Simulation summary

Compound; Case; Method; Remark; Result
regular Si–N bond near the nitrided SiO2/Si(001) interface; 1.5 Å into the amorphous SiO2 from interface 1, total charge 0, reaction: Si-N + NH3 → Si-NH2 + H-N; r2SCAN + harmonic transition-state theory; "one path at one site in one model; the bonds that change differ from those named; only H's modes are counted, with one too many at the saddle; no tunnelling; not checked against measurements"; "forward H/D kinetic isotope effect at 125 °C 1.1; forward H/D kinetic isotope effect at 400 °C 1.0; reverse-rate isotope ratio, H over D, at T = 125 °C 0.6; reverse-rate isotope ratio, H over D, at T = 400 °C 0.7"
SiO2/Si0.5Ge0.5(001) strained to Si; Si dangling bond (backed by two Si and one Ge, a centre of the Pb family) near the interface, 0.9 Å into the Si0.5Ge0.5 from interface 1, total charge 0, reaction: Si-H → H in one of that atom's back bonds; r2SCAN + harmonic transition-state theory; "one path at one site in one model; only H's modes are counted, with one too many at the saddle; no tunnelling; the same calculation in HSE06 missed its lab check"; "forward H/D kinetic isotope effect at 125 °C 1.0; forward H/D kinetic isotope effect at 400 °C 1.0"